DFT results

r2SCAN meta-GGA run on ThCl2 in R-3m finished: width of the transparency window above the lowest plasmon = 0.00 eV, width of the photon-energy range with indefinite permittivity = 1.43 eV, metric chroma (C*) = 38, CIELAB L* = 69, a* (+ red, − green) = 9, b* component in CIE L*a*b* color space = 37
r2SCAN meta-GGA run on NSrZn in P4/nmm finished: width of the transparency window above the lowest plasmon = 0.00 eV, width of the photon-energy range with indefinite permittivity = 0.94 eV, metric chroma (C*) = 5, CIELAB L* = 57, a* (+ red, − green) = 2, b* component in CIE L*a*b* color space = -4
r2SCAN+rVV10 run on Ag2Cl6Zn in C2 finished: width of the transparency window above the lowest plasmon = 2.51 eV, width of the photon-energy range with indefinite permittivity = 2.06 eV, metric chroma (C*) = 20, CIELAB L* = 67, a* (+ red, − green) = -5, b* component in CIE L*a*b* color space = 19
r2SCAN meta-GGA run on K2MgPd2 in P4/nmm finished: width of the transparency window above the lowest plasmon = 0.00 eV, width of the photon-energy range with indefinite permittivity = 0.00 eV, metric chroma (C*) = 9, CIELAB L* = 73, a* (+ red, − green) = 7, b* component in CIE L*a*b* color space = 5
r2SCAN meta-GGA run on ClCuY in P-3m1 finished: width of the transparency window above the lowest plasmon = 0.00 eV, width of the photon-energy range with indefinite permittivity = 0.36 eV, metric chroma (C*) = 33, CIELAB L* = 60, a* (+ red, − green) = 27, b* component in CIE L*a*b* color space = 20
r2SCAN meta-GGA run on ThPtP in P-6m2 finished: width of the transparency window above the lowest plasmon = 0.00 eV, width of the photon-energy range with indefinite permittivity = 0.41 eV, metric chroma (C*) = 11, CIELAB L* = 75, a* (+ red, − green) = 0.00, b* component in CIE L*a*b* color space = 11
r2SCAN meta-GGA run on cubic perovskite NbO3Sr in Pm-3m finished: width of the transparency window above the lowest plasmon = 0.51 eV, width of the photon-energy range with indefinite permittivity = 0.00 eV, metric chroma (C*) = 86, CIELAB L* = 67, a* (+ red, − green) = 47, b* component in CIE L*a*b* color space = 72
r2SCAN meta-GGA run on AgSnP2Se6 in C2 finished: width of the transparency window above the lowest plasmon = 0.07 eV, width of the photon-energy range with indefinite permittivity = 0.08 eV, metric chroma (C*) = 2, CIELAB L* = 64, a* (+ red, − green) = 0.00, b* component in CIE L*a*b* color space = 2
r2SCAN+rVV10 run on CuKTe2 in I4/mmm finished: width of the transparency window above the lowest plasmon = 0.45 eV, width of the photon-energy range with indefinite permittivity = 2.37 eV, metric chroma (C*) = 25, CIELAB L* = 75, a* (+ red, − green) = -5, b* component in CIE L*a*b* color space = 25
r2SCAN meta-GGA run on ullmannite NiSSb finished: width of the transparency window above the lowest plasmon = 0.00 eV, width of the photon-energy range with indefinite permittivity = 0.00 eV, CIELAB L* = 72, lowest of the three principal plasma energies = 2.47 eV, localised surface plasmon Q factor (−ε_1/ε_2) for 633 nm light = 0.00
r2SCAN meta-GGA run on AgWO3 in Pm-3m finished: width of the transparency window above the lowest plasmon = 0.66 eV, width of the photon-energy range with indefinite permittivity = 0.00 eV, metric chroma (C*) = 70, CIELAB L* = 64, a* (+ red, − green) = 38, b* component in CIE L*a*b* color space = 58
r2SCAN meta-GGA run on cubic NaO3W finished: width of the transparency window above the lowest plasmon = 1.71 eV, width of the photon-energy range with indefinite permittivity = 0.00 eV, metric chroma (C*) = 90, CIELAB L* = 92, a* (+ red, − green) = -17, b* component in CIE L*a*b* color space = 89
r2SCAN+rVV10 run on Br2C2LuY in Cm finished: width of the transparency window above the lowest plasmon = 0.18 eV, width of the photon-energy range with indefinite permittivity = 2.18 eV, metric chroma (C*) = 25, CIELAB L* = 64, a* (+ red, − green) = -4, b* component in CIE L*a*b* color space = 24
r2SCAN meta-GGA run on Hf4N5 in I4/m finished: width of the transparency window above the lowest plasmon = 0.76 eV, width of the photon-energy range with indefinite permittivity = 0.00 eV, metric chroma (C*) = 18, CIELAB L* = 51, a* (+ red, − green) = -2, b* component in CIE L*a*b* color space = -18
r2SCAN+rVV10 run on InTeY in P4/nmm finished: width of the transparency window above the lowest plasmon = 0.00 eV, width of the photon-energy range with indefinite permittivity = 0.14 eV, metric chroma (C*) = 10, CIELAB L* = 67, a* (+ red, − green) = -2, b* component in CIE L*a*b* color space = -10
r2SCAN meta-GGA run on GeMg3Pd3Sb2 in P3m1 finished: width of the transparency window above the lowest plasmon = 0.00 eV, width of the photon-energy range with indefinite permittivity = 0.00 eV, metric chroma (C*) = 58, CIELAB L* = 78, a* (+ red, − green) = 20, b* component in CIE L*a*b* color space = 55
r2SCAN+rVV10 run on Cu3SeTe2 in Pmmn finished: width of the transparency window above the lowest plasmon = 0.00 eV, width of the photon-energy range with indefinite permittivity = 0.00 eV, metric chroma (C*) = 63, CIELAB L* = 81, a* (+ red, − green) = 11, b* component in CIE L*a*b* color space = 62
r2SCAN meta-GGA run on MgPdAs in F-43m finished: width of the transparency window above the lowest plasmon = 0.00 eV, width of the photon-energy range with indefinite permittivity = 0.00 eV, metric chroma (C*) = 44, CIELAB L* = 55, a* (+ red, − green) = 44, b* component in CIE L*a*b* color space = 4
r2SCAN meta-GGA run on TaS3 in P21/m finished: width of the transparency window above the lowest plasmon = 0.00 eV, width of the photon-energy range with indefinite permittivity = 1.41 eV, metric chroma (C*) = 12, CIELAB L* = 70, a* (+ red, − green) = 1, b* component in CIE L*a*b* color space = 12
r2SCAN meta-GGA run on AsPtSr in P-6m2 finished: width of the transparency window above the lowest plasmon = 0.00 eV, width of the photon-energy range with indefinite permittivity = 0.62 eV, metric chroma (C*) = 20, CIELAB L* = 76, a* (+ red, − green) = 1, b* component in CIE L*a*b* color space = 20
r2SCAN+rVV10 run on B2N2Zn in P-3m1 finished: width of the transparency window above the lowest plasmon = 0.32 eV, width of the photon-energy range with indefinite permittivity = 1.46 eV, metric chroma (C*) = 21, CIELAB L* = 52, a* (+ red, − green) = -8, b* component in CIE L*a*b* color space = -20
r2SCAN+rVV10 run on BiLu2O4Th in P4/mmm finished: width of the transparency window above the lowest plasmon = 0.81 eV, width of the photon-energy range with indefinite permittivity = 1.69 eV, metric chroma (C*) = 37, CIELAB L* = 44, a* (+ red, − green) = 36, b* component in CIE L*a*b* color space = -4
r2SCAN+rVV10 run on CaHgK2 in Pbcm finished: width of the transparency window above the lowest plasmon = 0.00 eV, width of the photon-energy range with indefinite permittivity = 0.00 eV, metric chroma (C*) = 1, CIELAB L* = 86, a* (+ red, − green) = -1, b* component in CIE L*a*b* color space = 1
r2SCAN meta-GGA run on Cu3S8Zn in R-3 finished: width of the transparency window above the lowest plasmon = 0.00 eV, width of the photon-energy range with indefinite permittivity = 0.00 eV, metric chroma (C*) = 21, CIELAB L* = 48, a* (+ red, − green) = -9, b* component in CIE L*a*b* color space = -19
r2SCAN meta-GGA run on GeKTe in Cmcm finished: width of the transparency window above the lowest plasmon = 0.00 eV, width of the photon-energy range with indefinite permittivity = 0.72 eV, metric chroma (C*) = 5, CIELAB L* = 54, a* (+ red, − green) = -4, b* component in CIE L*a*b* color space = 4
r2SCAN meta-GGA run on rock-salt SeY in Fm-3m finished: width of the transparency window above the lowest plasmon = 0.00 eV, width of the photon-energy range with indefinite permittivity = 0.00 eV, metric chroma (C*) = 46, CIELAB L* = 82, a* (+ red, − green) = 3, b* component in CIE L*a*b* color space = 46
r2SCAN+rVV10 run on BNZn in R-3m finished: width of the transparency window above the lowest plasmon = 0.00 eV, width of the photon-energy range with indefinite permittivity = 0.43 eV, metric chroma (C*) = 21, CIELAB L* = 75, a* (+ red, − green) = 2, b* component in CIE L*a*b* color space = -21